r2SCAN meta-GGA gives SnPt₅Ge (P4/mmm) an electronic density of states at the Fermi level N(EF) of 0.12 per eV per atom.